Q: What does PET-OMat-S (machine-learned potential) give for B4NPAs2 [#111] (remark: without LO-TO splitting)?
A: The maximum zone-center phonon frequency (no LO-TO splitting) is 832 cm-1.

Task: estimate the PET-MAD-S 1.6 (machine-learned potential) result for TiSn2Si3O12 [#3] (+2% biaxial strain in the (100) plane).
Answer: strain energy E_s 1.909 meV per atom and mean biaxial stress (tension positive) 1.011 GPa

Q: What does optB88-vdW give for YO [#216] (-2% biaxial strain in the (110) plane)?
A: The electronic DOS in a window of about ±0.2 eV centered on the Fermi energy is 0.745 states/eV per atom and the average Fermi velocity is 3.930 10⁵ m/s.

In the lab, unstrained SrTiO3 (cubic perovskite, Pm-3m) shows a smallest direct gap of 3.75 eV.
Q: What does DFT-PBEsol give for SrTiO3 [#221] (on the lattice of SrHfO3)?
A: The calculated minimum vertical band gap is 1.953 eV.

When unstrained LaH2 (fcc, Fm-3m) is measured, the density is 5.14 g/cm³.
Task: estimate the DFT-PBEsol result for fluorite-type LaH2 (-0.75% uniaxial strain along [001]).
Answer: ρ 5.355 g/cm³, mean NN distance 2.421 Å, shortest H nearest-neighbour distance 2.421 Å, maximum distance from H to its first-shell neighbors 2.421 Å and average Poisson strain 0.278 %

Task: estimate the PET-MAD-S 1.6 (machine-learned potential) result for Ge3Sn3N8 [Pm].
Answer: formation energy 0.06 eV/atom

Q: What does DFT-PBE give for BaSrTi2O6 [P4/mmm]?
A: The electron band mass is 0.59 m_e.

Q: What does DFT-PBEsol give for CoFe4 [#69] (remark: doubtful)?
A: The electronic DOS in a window of about ±0.2 eV centered on the Fermi energy is 1.002 states/eV per atom.

Task: estimate the WC result for InGaTe2 [#23] (+1% biaxial strain in the (100) plane).
Answer: strain energy E_s 1.047 meV per atom and mean biaxial stress (tension positive) 0.527 GPa

Task: estimate the DFT-PBEsol result for In3GaP4 [I422] (at 0.5 GPa).
Answer: electronic DOS in a window of about ±0.2 eV centered on the Fermi energy 0.567 states/eV per atom

Q: What does PBE+D3(BJ) give for an ultrathin sheet of Bi2Sb4Se6Te3 (-2.4% biaxial strain in its plane)?
A: The electron band mass is 0.10 m_e.

Q: What does SevenNet-0 (machine-learned potential) give for Sr2BiTaO6 [#123] (remark: without LO-TO splitting)?
A: The maximum zone-center phonon frequency (no LO-TO splitting) is 730 cm-1.

Q: What does PET-OMat-S (machine-learned potential) give for Ag2ClBr [#38] (remark: doubtful: it relaxed to a cell whose proportions differ from the given one's by over 8%)?
A: The formation energy is -0.47 eV/atom.

Q: What does DFT-PBEsol give for chalcopyrite AgInS2 [I-42d] (+3% biaxial strain in the (110) plane)?
A: The ε_⊥ (normal to the (110) plane) is -3.146 %.

Task: estimate the HSE06@PBE result for a sheet of Hf2Pt2Se3S5 (+1.5% biaxial strain in its plane).
Answer: electron affinity 4.51 eV

Task: estimate the DFT-r2SCAN result for Ga3AlN4 [P3m1].
Answer: lowest zone-centre optic mode frequency (negative when imaginary) 107.4 cm-1